Calculated properties

compound & symmetry & case & theory & density of states within about 0.4 eV of the Fermi level [states/eV per atom] \\
\hline
Mo1 Sn1 Te4 & No. 187 & neutral Te on the Sn site, 24-atom cell & DFT-HSE06 & 0.299 \\
Au1 O2 Pd1 & No. 194 & - & DFT-HSE06 & 0.461 \\
Pt2 S1 Se2 Te1 & No. 8 & N-on-S substitution (site 1 of 2), 1 in 6 & HISS & 0.102 \\
Ag2 Cu5 Ni1 & No. 47 & - & DFT (LDA) & 0.448 \\